Simulation summary

At the DFT (PBEsol) level, VPt in P4/mmm shows a C13 of 167.1 GPa, a C33 of 459.1 GPa, a C44 of 181.5 GPa, a Voigt-Reuss-Hill Poisson ratio ν_VRH of 0.255, a longitudinal sound velocity v_l (polycrystalline) of 5.707 km/s and a S-wave velocity of the polycrystalline material of 3.271 km/s.
According to PET-OMAD-S+D3(BJ) (machine-learned potential), NaLiGa2Se4 in I-4 (remark: without LO-TO splitting) has an ω_max(Γ) of 301 cm-1.
According to HISS, Fe2Mn2Al in R-3m, no. 166 has a calculated E_g of 0.00 eV.
According to M05, Al3BP4 in Pmm2, no. 25 has a calculated E_g of 2.61 eV.
At the DFT (PBEsol) level, LiCuAl2S4 in I-4, no. 82 shows a lowest zone-center optical phonon frequency (negative if imaginary) of 95.76 cm-1, a mean electronic dielectric constant ε_∞ of 5.584, a direction-averaged n(0) of 2.363 and a birefringence (n_e − n_o) of -0.026.
According to PET-OMat-S (machine-learned potential), ordered Ba0.5Sr0.5C2 in P-1, no. 2 has a bulk modulus B_0 of 40 GPa.
According to DFT (r2SCAN), Zn3SeTe2 in Cc, no. 9 has a bulk modulus B_0 of 54 GPa.
According to DFT (PBEsol), SrAu6F8 in R-3, no. 148 has an atomic volume of 15.6 Å³ per atom.
At the DFT (PBEsol) level, NbW2Ir3 in P4/mmm, no. 123 shows an electronic DOS in a window of about ±0.2 eV centered on the Fermi energy of 0.614 states/eV per atom, an isotropic shear modulus μ (Hill approximation) of 176.1 GPa, an E_VRH of 448.9 GPa, a C11 of 646.7 GPa, a C12 of 114.2 GPa and a C13 of 224.6 GPa.
At the Stillinger-Weber (force field) level, Cd2Hg2SeTe3 in P3m1 (remark: without LO-TO splitting) shows an ω_max(Γ) of 204 cm-1.
According to PET-OMat-S (machine-learned potential), ordered Al0.25Ga0.75Y in P4/mmm, no. 123 has a bulk modulus B_0 of 65 GPa.
According to DFT (PBEsol), MgZn2Te3 in Cmc21, no. 36 has an atomic volume of 29.7 Å³ per atom.